{"formula": "tetragonal Pm2YSi2", "sg": "#127", "case": "compare: mixture", "xc": "RPBE against the same mixture relaxed again", "energy in RPBE above the mixture of its competing phases [meV per atom]": -28}